DFT results

formula; symmetry; case; method; remark; surface energy [J/m2]
PtZn3; Pmmn; (100) surface, 4.4 Å film; HSE06; doubtful: it includes the strain energy of another functional's geometry; 1.01